First-principles data

compound, case, method, remark, result
the reaction Rh(EtCp)(cod)* + H* → Rh(cod)* + EtCpH* on Rh(100), "EtCpH: 1-ethylcyclopentadiene, cod: 1,5-cyclooctadiene", harmonic transition-state theory on r²SCAN+rVV10//rev-vdW-DF2, "the same calculation in rev-vdW-DF2 missed its lab check on barriers; may include the slab's own magnetism; the program warned about an electronic state; only an estimate, as no saddle converged", "300 °C reverse rate constant per site at unit coverages, log10(k/s⁻¹) -10.1"
the reaction HCOOH* → HCO* + OH* on Mo(110) precovered with 7.1 CO per nm², 1.12 nm² cell, harmonic transition-state theory on optB88-vdW//rev-vdW-DF2, "the same calculation in rev-vdW-DF2 missed its lab check on clean surfaces' barriers; the layer rearranges into a higher form than its reference, and a lower one may exist", "300 °C reverse rate constant per site at unit coverages, log10(k/s⁻¹) -0.8"
SiH2I2* dissociation into SiH2I* and I* on the Si-terminated (112) surface of tetragonal WSi2 with 12.9 preadsorbed O atoms per nm², 1.24 nm² cell, harmonic transition-state theory on rev-vdW-DF2, "this method missed its lab check on clean surfaces' barriers; the surface itself rearranges; may include a further rebuilding of the surface; only an estimate, as no saddle converged", "300 °C reverse rate constant per site at unit coverages, log10(k/s⁻¹) -1.2; log10(sr) at 300 °C, with sr the reactive sticking coefficient without blocking by the layer -11.3"
HCOOH* → HCO* + OH* step on p-cymene-precovered Ru(0001) (0.6 cymene nm⁻²), "1.59 nm² cell, cymene: p-cymene", harmonic transition-state theory on optB88-vdW//rev-vdW-DF2, the same calculation in rev-vdW-DF2 missed its lab check on clean surfaces' barriers; an adsorbed state may be short-lived, "300 °C reverse rate constant per site at unit coverages, log10(k/s⁻¹) 5.8"
the reaction NiCp(NO)* → Ni(Cp)* + NO* on Al-terminated NiAl(100), -, harmonic transition-state theory on r²SCAN+rVV10//rev-vdW-DF2, "the same calculation in rev-vdW-DF2 missed its lab check on barriers; it probably has a faster way to split; no saddle, as the path falls straight to the products", "300 °C reverse rate constant per site at unit coverages, log10(k/s⁻¹) -3.9; log10 of the reactive sticking coefficient at 300 °C 0.0"